First-principles data

Within DFT-HSE06, a Sc–Cl defect pair (Sc(Si)–Cl(C)) in 4H-SiC (4H polytype, charge -1, spin 1/2, on the hexagonal site of C and the quasi-cubic site of Si, about C1 symmetry, nucleus: C with 4 Si at 1.86 to 1.90 Å, 4.37 Å from the atom with the most spin) is found to have an isotropic ¹³C hyperfine coupling constant of 29.3 MHz, a b(¹³C) (where A∥ = a + 2b) of 0.93 MHz, a local spin population from Voronoi analysis of 0.013 electrons, an integrated s spin density inside the atomic PAW sphere of 0.004 electrons and a PAW-sphere p spin population of the atom of 0.004 electrons.